Task: estimate the HISS result for a Si dangling bond (backed by two Si and one Ge, a centre of the Pb family) with added S near the interface of SiO2 on Si0.75Ge0.25(001) strained to Si (0.9 Å into the Si0.75Ge0.25 from interface 1) (remark: one site in one model; the site was built around H, so may be tight; a lower structure may be missing; not checked against measurements).
Answer: binding energy of S relative to a free S atom (positive if bound), charge state 0 before and after binding 3.17 eV, binding energy of S relative to a free S atom (positive if bound), charge state -1 before and after binding 3.74 eV, BE w.r.t. free S atom (positive = bound, midgap EF in Si₀.₇₅Ge₀.₂₅) 3.43 eV and S binding energy Eb (free-atom reference, positive if bound, EF at the Si₀.₇₅Ge₀.₂₅ CBM) 3.74 eV

Q: What does DFT (r2SCAN) give for an In atom (bonded to 5 O; 3.76 Å from the defect) at an O vacancy holding one H (charge -1; as H on metal; the missing O was bonded to 2 In and 2 Zn; nearest metals In at 2.0 Å, Zn at 2.0 Å, In at 2.1 Å, Zn at 2.3 Å and Ga at 3.4 Å) in amorphous In-Ga-Zn oxide (In:Ga:Zn = 2:1:2) (remark: such values missed their lab check, which had only other elements; a learned potential made the glass; it may ionize in a larger cell; metals trap two of the electrons, and in HSE06 such forms are almost never as stable as charge +1)?
A: The C_Q(¹¹⁵In) is 325 MHz and the η (EFG) is 0.59.

Task: estimate the r²SCAN+rVV10//rev-vdW-DF2 result for CH₃O on EtCp-precovered Ru(101̄5) (1.8 EtCp/nm²) (slab area 1.69 × 10⁻¹⁴ cm² per cell) (remark: the same calculation in rev-vdW-DF2 missed its lab check on clean surfaces; the clean surface's cell may differ in width).
Answer: shift in adsorption energy vs. the clean surface (positive if weaker) 0.08 eV

Task: estimate the HSE06 on r²SCAN+rVV10 geometries result for an antiparallel heterostructure with CdI₂-type ZnBr₂ as the upper layer and SnSe₂ as the lower layer, AbC AcB stacked (stacking sequence read from the bottom up, capital letters denote anions, lattice-matched by strain) (remark: not checked against measurements).
Answer: valence band maximum at 0.24 of the way from Γ to M relative to the upper vacuum level -6.360 eV, layer 1 character of the valence-band maximum (bottom layer = 1) 100 %, layer 2 character of the valence-band maximum (bottom layer = 1) 0.00 %, EC(M) − E_vac,top -4.916 eV, fraction of the CBM state localized on layer 1 from the bottom 98 % and fraction of the CBM state localized on layer 2 from the bottom 2 %

Q: What does rev-vdW-DF2 give for the band of the bend of OH bonded to Si (one mode per cell) at the reacting site after the step O-HfCl3* + MeOH → O-HfCl2(OMe)* + HCl (earlier: HfCl4 binds at O-H and loses Cl as HCl) on α-cristobalite SiO2(101) with 4.9 single silanols per nm² (1.6 nm² cell) (remark: not checked against measurements; the product may have lower forms)?
A: The surface-normal component of the infrared intensity per cell is 18 km/mol.

Q: What does a mean-field microkinetic model on RPBE//rev-vdW-DF2 (worse than guessing on published processes) give for thermal ALD of CuAl2 on Al/Cu-terminated θ-CuAl2(101) from Cu(acac)2, then Al(CH3)3, then H2 (doses: 10 Pa for 2 s then 100 Pa for 10 s then 100 Pa for 10 s, with 5 s purges, acac: acetylacetonate) (remark: this model missed its lab check; growth from the precursor alone may be false; the precursor already loosens a ligand as it lands; the model has no sink for the precursor's carbon, so any that stays limits growth; saturation is unsure, as dense layers rebuild the surface; no growth of CuAl2, with solid C favoured; that may be false, as this functional puts deposition too far uphill)?
A: The net Al loading per cycle at T = 100 °C is 0.00 atoms/nm², the net Cu loading per cycle at T = 100 °C is 0.00 atoms/nm², the net Al loading per cycle at T = 200 °C is 0.00 atoms/nm² and the net Cu loading per cycle at T = 200 °C is 0.00 atoms/nm².

Q: What does r²SCAN with semicore states give for an O atom (bonded to 1 Ga and 3 Zn at 1.94 to 2.01 Å) in a-GaZnO (Ga:Zn = 1:1) (defect-free quenched configuration #7) (remark: such values missed their lab check; a learned potential made the glass)?
A: The ¹⁷O quadrupolar coupling constant C_Q is -2.57 MHz.

Q: What does HSE06 on r²SCAN+rVV10 geometries give for the polar Pca2₁ phase of ZrO₂ with 3.12 cat.% Y and 3.12 cat.% V (relaxed lattice parameters and positions (zero stress), one Zr₃₀YVO₆₄ SQS, no configurational averaging) (remark: not checked against measurements)?
A: The calculated E_gap (counting any defect levels) is 3.21 eV.

Q: What does DD-RSH-CAM give for a Re substitutional on Y in rhombohedral YOF [R3̄m, #166] (remark: spin-orbit coupling matters here, and is left out; less sure for a partly filled d or f shell; the carriers may be the host's own; a charge may not be stable; the host's gap may be too wide)?
A: The transition level ε(3+/4+) measured from the VBM is 1.92 eV, the transition level ε(3+/4+) measured down from the CBM is 6.60 eV, the transition level ε(4−/3−) measured from the VBM is 7.71 eV and the transition level ε(4−/3−) measured down from the CBM is 0.81 eV.

Q: What does CCSD(T)//ωB97X-D3(BJ) give for the homogeneous gas-phase protolytic reaction between BH₂Br and H₂ producing BH₃ and HBr?
A: The ΔrH(298 K) is 77.7 kJ/mol.

Q: What does harmonic transition-state theory on r²SCAN+rVV10//rev-vdW-DF2 give for the Br₂_ad → 2 Br_ad step on the Si-terminated (112) slab of tetragonal WSi₂ (remark: the same calculation in rev-vdW-DF2 missed its lab check on barriers; no saddle, as the path falls straight to the products; a reactant or product has no intact minimum)?
A: The 300 °C reverse rate constant per site at unit coverages, log10(k/s⁻¹) is -14.5.

Task: estimate the r²SCAN ΔSCF on r²SCAN+rVV10 geometries result for a surface Zr atom (bonded to 6 O, and to O of the adsorbate; 1.6 Å below the adsorbate-free surface's top heavy atom) beside intact adsorbed CO2 on hydroxyl-covered monoclinic ZrO₂(1̄11) with a bridging OH density of 4.5 × 10¹⁴ cm⁻² (areal coverage of 0.75 per square nanometer) (remark: its lab check passed, but had no case like this; a bond of the surface opens; less sure for a transition metal in a compound).
Answer: ΔEB(Zr 3d5/2) relative to the substrate line 0.08 eV, initial-state component of the Zr 3d5/2 binding energy shift with respect to the substrate line -0.07 eV and final-state contribution to the Zr 3d5/2 core-level shift relative to the substrate peak 0.15 eV